Task: estimate the DFT (r2SCAN) result for Sn2AlCa (space group I4/mmm, no. 139).
Answer: partial DOS of Ca 3d states at E_F per eV and Ca atom 0.24, partial DOS of Al 3p states at E_F per eV and Al atom 0.072, partial DOS of Sn 5s states at E_F per eV and Sn atom 0.033 and partial DOS of Sn 5p states at E_F per eV and Sn atom 0.36

Task: estimate the DFT (r2SCAN) result for Zn5Au4 (space group C2/m, no. 12).
Answer: partial DOS of Au 5d states at E_F per eV and Au atom 0.061 and partial DOS of Zn 3d states at E_F per eV and Zn atom 0.004

Task: estimate the DFT (r2SCAN) result for AuV7 (space group Pm-3, no. 200).
Answer: partial DOS of V 3d states at E_F per eV and V atom 1.22 and partial DOS of Au 5d states at E_F per eV and Au atom 0.21

Q: What does DFT (r2SCAN) give for EuPb2AtF5 (space group P4/nmm, no. 129)?
A: The partial DOS of Pb 6s states at E_F per eV and Pb atom is 0.00, the partial DOS of Pb 6p states at E_F per eV and Pb atom is 0.006, the partial DOS of Eu 5d states at E_F per eV and Eu atom is 0.001, the partial DOS of Eu 4f states at E_F per eV and Eu atom is 1.34, the partial DOS of At 6p states at E_F per eV and At atom is 0.001 and the partial DOS of F 2p states at E_F per eV and F atom is 0.001.

Q: What does r2SCAN+rVV10 give for AgGdTlTe3 (space group Cmcm, no. 63)?
A: The partial DOS of Te 5p states at E_F per eV and Te atom is 0.77.

Q: What does DFT (r2SCAN) give for GaZnAuAg2 (space group P2_1/m, no. 11)?
A: The partial DOS of Ag 4d states at E_F per eV and Ag atom is 0.046, the partial DOS of Au 5d states at E_F per eV and Au atom is 0.086, the partial DOS of Zn 3d states at E_F per eV and Zn atom is 0.005, the partial DOS of Ga 4s states at E_F per eV and Ga atom is 0.16 and the partial DOS of Ga 4p states at E_F per eV and Ga atom is 0.33.

Q: What does DFT (r2SCAN) give for Ga2Ag2Ca (space group P4/nmm, no. 129)?
A: The partial DOS of Ca 3d states at E_F per eV and Ca atom is 0.44, the partial DOS of Ag 4d states at E_F per eV and Ag atom is 0.075, the partial DOS of Ga 4s states at E_F per eV and Ga atom is 0.052 and the partial DOS of Ga 4p states at E_F per eV and Ga atom is 0.64.

Q: What does DFT (r2SCAN) give for AgMnLa2N (space group P4/mmm, no. 123)?
A: The partial DOS of La 5d states at E_F per eV and La atom is 1.06, the partial DOS of La 4f states at E_F per eV and La atom is 0.11, the partial DOS of Mn 3d states at E_F per eV and Mn atom is 0.48, the partial DOS of Ag 4d states at E_F per eV and Ag atom is 0.10 and the partial DOS of N 2p states at E_F per eV and N atom is 0.064.

Task: estimate the DFT (r2SCAN) result for Ga5Pt3Mg2 (space group Cmc2_1, no. 36).
Answer: partial DOS of Pt 5d states at E_F per eV and Pt atom 0.28, partial DOS of Ga 4s states at E_F per eV and Ga atom 0.094 and partial DOS of Ga 4p states at E_F per eV and Ga atom 0.49

Task: estimate the DFT (r2SCAN) result for Ir8LaSr3 (space group R3m, no. 160).
Answer: partial DOS of Sr 4d states at E_F per eV and Sr atom 0.11, partial DOS of La 5d states at E_F per eV and La atom 0.16, partial DOS of La 4f states at E_F per eV and La atom 0.042 and partial DOS of Ir 5d states at E_F per eV and Ir atom 0.95

Task: estimate the DFT (r2SCAN) result for Y5Si3C (space group P6_3/mcm, no. 193).
Answer: partial DOS of Y 4d states at E_F per eV and Y atom 0.67, partial DOS of Si 3p states at E_F per eV and Si atom 0.65 and partial DOS of C 2p states at E_F per eV and C atom 0.78

Q: What does DFT (r2SCAN) give for CuPt4Y2As3 (space group P-4m2, no. 115)?
A: The partial DOS of Y 4d states at E_F per eV and Y atom is 0.62, the partial DOS of Pt 5d states at E_F per eV and Pt atom is 0.36, the partial DOS of Cu 3d states at E_F per eV and Cu atom is 0.16, the partial DOS of As 4s states at E_F per eV and As atom is 0.074 and the partial DOS of As 4p states at E_F per eV and As atom is 0.32.

Task: estimate the DFT (r2SCAN) result for Al4ZnIr5 (space group P4/mmm, no. 123).
Answer: partial DOS of Ir 5d states at E_F per eV and Ir atom 0.16, partial DOS of Zn 3d states at E_F per eV and Zn atom 0.013 and partial DOS of Al 3p states at E_F per eV and Al atom 0.053

Task: estimate the DFT (r2SCAN) result for FeCoPt3 (space group P21/m).
Answer: partial DOS of Fe 3d states at E_F per eV and Fe atom 0.21, partial DOS of Co 3d states at E_F per eV and Co atom 0.58 and partial DOS of Pt 5d states at E_F per eV and Pt atom 0.28

Q: What does DFT (r2SCAN) give for Zn6Au5Co (space group C2/m, no. 12)?
A: The partial DOS of Co 3d states at E_F per eV and Co atom is 0.33, the partial DOS of Au 5d states at E_F per eV and Au atom is 0.044 and the partial DOS of Zn 3d states at E_F per eV and Zn atom is 0.005.

Q: What does DFT (r2SCAN) give for MoNbTa2B4 (space group Amm2, no. 38)?
A: The partial DOS of Ta 5d states at E_F per eV and Ta atom is 0.43, the partial DOS of Nb 4d states at E_F per eV and Nb atom is 0.43, the partial DOS of Mo 4d states at E_F per eV and Mo atom is 0.64 and the partial DOS of B 2p states at E_F per eV and B atom is 0.069.

Task: estimate the DFT (r2SCAN) result for Au4Nb5Si4 (space group I4/m, no. 87).
Answer: partial DOS of Nb 4d states at E_F per eV and Nb atom 0.79, partial DOS of Au 5d states at E_F per eV and Au atom 0.11 and partial DOS of Si 3p states at E_F per eV and Si atom 0.12

Q: What does DFT (r2SCAN) give for Pt2Sr2Ge (space group Fdd2, no. 43)?
A: The partial DOS of Sr 4d states at E_F per eV and Sr atom is 0.30, the partial DOS of Pt 5d states at E_F per eV and Pt atom is 0.15, the partial DOS of Ge 4s states at E_F per eV and Ge atom is 0.045 and the partial DOS of Ge 4p states at E_F per eV and Ge atom is 0.33.

Q: What does DFT (r2SCAN) give for BiAgTeO6 (space group P-31c, no. 163)?
A: The partial DOS of Ag 4d states at E_F per eV and Ag atom is 0.58, the partial DOS of Bi 6s states at E_F per eV and Bi atom is 0.007, the partial DOS of Bi 6p states at E_F per eV and Bi atom is 0.001, the partial DOS of Te 5s states at E_F per eV and Te atom is 0.002, the partial DOS of Te 5p states at E_F per eV and Te atom is 0.002 and the partial DOS of O 2p states at E_F per eV and O atom is 0.052.

Task: estimate the DFT (r2SCAN) result for Y6CN2S2 (space group C2/m, no. 12).
Answer: partial DOS of Y 4d states at E_F per eV and Y atom 0.47, partial DOS of C 2p states at E_F per eV and C atom 0.076, partial DOS of N 2p states at E_F per eV and N atom 0.059 and partial DOS of S 3p states at E_F per eV and S atom 0.039

Task: estimate the DFT (r2SCAN) result for Y8GeAs4S3 (space group R-3m, no. 166).
Answer: partial DOS of Y 4d states at E_F per eV and Y atom 0.34, partial DOS of Ge 4s states at E_F per eV and Ge atom 0.002, partial DOS of Ge 4p states at E_F per eV and Ge atom 0.14, partial DOS of As 4s states at E_F per eV and As atom 0.002, partial DOS of As 4p states at E_F per eV and As atom 0.068 and partial DOS of S 3p states at E_F per eV and S atom 0.043

Q: What does DFT (r2SCAN) give for Ca2Ni2Ga (space group Immm)?
A: The partial DOS of Ca 3d states at E_F per eV and Ca atom is 0.23, the partial DOS of Ni 3d states at E_F per eV and Ni atom is 0.39, the partial DOS of Ga 4s states at E_F per eV and Ga atom is 0.037 and the partial DOS of Ga 4p states at E_F per eV and Ga atom is 0.63.

Q: What does DFT (r2SCAN) give for Ga2PtSc2 (space group P4/mbm, no. 127)?
A: The partial DOS of Sc 3d states at E_F per eV and Sc atom is 0.86, the partial DOS of Pt 5d states at E_F per eV and Pt atom is 0.20, the partial DOS of Ga 4s states at E_F per eV and Ga atom is 0.015 and the partial DOS of Ga 4p states at E_F per eV and Ga atom is 0.24.

Q: What does DFT (r2SCAN) give for Sc2GeSe (space group R-3m)?
A: The partial DOS of Sc 3d states at E_F per eV and Sc atom is 0.19, the partial DOS of Ge 4s states at E_F per eV and Ge atom is 0.00, the partial DOS of Ge 4p states at E_F per eV and Ge atom is 0.14 and the partial DOS of Se 4p states at E_F per eV and Se atom is 0.043.